1. a single Sn adatom at a B step (with a triangular microfacet) of Ti(0001): transition-state theory on PBEsol (remark: the same calculation in r2SCAN+rVV10 missed its lab check on barriers; the adatom is metastable, as it's lower once it enters or rearranges the surface) k_edge per path for hopping along the step foot (T = 25 °C) 4.5e+10 s⁻¹
2. Mg monomer at an A step (square microfacet) on Ag(111): transition-state theory on RPBE with r2SCAN+rVV10's prefactor (remark: the same calculation in r2SCAN+rVV10 missed its lab check on barriers) k_edge per path for hopping along the step foot (T = 25 °C) 6.9e+08 s⁻¹, k_edge per path for hopping along the step foot (T = 100 °C) 4e+09 s⁻¹, k_edge per path for hopping along the step foot (T = 250 °C) 2.9e+10 s⁻¹, k_edge per path for hopping along the step foot (T = 400 °C) 8.9e+10 s⁻¹
3. isolated Mg(ads) at step B (triangular microfacet) of Cu(111): transition-state theory on r2SCAN+rVV10 (remark: this method missed its lab check on barriers) k_edge per path for hopping along the step foot (T = 25 °C) 3.4e+09 s⁻¹, k_edge per path for hopping along the step foot (T = 100 °C) 1.3e+10 s⁻¹, k_edge per path for hopping along the step foot (T = 250 °C) 6.1e+10 s⁻¹
4. isolated Pt(ads) at step B (triangular microfacet) of Os(0001): transition-state theory on PBEsol with r2SCAN+rVV10's prefactor (remark: the same calculation in r2SCAN+rVV10 missed its lab check on barriers) k_edge per path for hopping along the step foot (T = 25 °C) 0.037 s⁻¹, k_edge per path for hopping along the step foot (T = 100 °C) 18 s⁻¹, k_edge per path for hopping along the step foot (T = 250 °C) 20000 s⁻¹, k_edge per path for hopping along the step foot (T = 400 °C) 980000 s⁻¹
5. single Sn adatom at a close-packed step of Pt(100): transition-state theory on RPBE with r2SCAN+rVV10's prefactor (remark: the same calculation in r2SCAN+rVV10 missed its lab check on barriers) k_edge per path for hopping along the step foot (T = 25 °C) 290000 s⁻¹, k_edge per path for hopping along the step foot (T = 100 °C) 7.5e+06 s⁻¹, k_edge per path for hopping along the step foot (T = 250 °C) 3e+08 s⁻¹, k_edge per path for hopping along the step foot (T = 400 °C) 2.3e+09 s⁻¹
6. isolated Ir(ads) at step B (triangular microfacet) of Hf(0001): transition-state theory on PBEsol (remark: the same calculation in r2SCAN+rVV10 missed its lab check on barriers; the adatom is metastable, as it's lower once it enters or rearranges the surface) k_edge per path for hopping along the step foot (T = 25 °C) 6.5e+08 s⁻¹, k_edge per path for hopping along the step foot (T = 100 °C) 3.2e+09 s⁻¹, k_edge per path for hopping along the step foot (T = 250 °C) 2e+10 s⁻¹, k_edge per path for hopping along the step foot (T = 400 °C) 5.4e+10 s⁻¹
7. single Sb adatom at a close-packed step of Ir(100): transition-state theory on RPBE with r2SCAN+rVV10's prefactor (remark: the same calculation in r2SCAN+rVV10 missed its lab check on barriers) k_edge per path for hopping along the step foot (T = 25 °C) 340 s⁻¹, k_edge per path for hopping along the step foot (T = 100 °C) 34000 s⁻¹, k_edge per path for hopping along the step foot (T = 250 °C) 6.5e+06 s⁻¹, k_edge per path for hopping along the step foot (T = 400 °C) 1.2e+08 s⁻¹
8. isolated Ir(ads) at step B (triangular microfacet) of Zr(0001): transition-state theory on PBEsol (remark: the same calculation in r2SCAN+rVV10 missed its lab check on barriers; only a scale, as the barrier is under 3 kT) k_edge per path for hopping along the step foot (T = 100 °C) 1.3e+11 s⁻¹, k_edge per path for hopping along the step foot (T = 250 °C) 2.7e+11 s⁻¹, k_edge per path for hopping along the step foot (T = 400 °C) 4.1e+11 s⁻¹
9. isolated Zr(ads) at step B (triangular microfacet) of Ru(0001): transition-state theory on r2SCAN+rVV10 with PBEsol's prefactor (remark: this method missed its lab check on barriers; the slab's magnetism may be an artefact) k_edge per path for hopping along the step foot (T = 25 °C) 6e+07 s⁻¹, k_edge per path for hopping along the step foot (T = 100 °C) 4.8e+08 s⁻¹, k_edge per path for hopping along the step foot (T = 250 °C) 5.1e+09 s⁻¹, k_edge per path for hopping along the step foot (T = 400 °C) 1.9e+10 s⁻¹
10. single Al adatom at an A-type step on Al(111) with Sb in every other edge site: transition-state theory on r2SCAN+rVV10 (remark: this method missed its lab check on barriers; the adatom is metastable, as it's lower once it enters or rearranges the surface; the added element's arrangement is assumed) k_edge per path for hopping along the step foot (T = 25 °C) 1.2e+08 s⁻¹, k_edge per path for hopping along the step foot (T = 100 °C) 9.3e+08 s⁻¹, k_edge per path for hopping along the step foot (T = 250 °C) 9.9e+09 s⁻¹, k_edge per path for hopping along the step foot (T = 400 °C) 3.7e+10 s⁻¹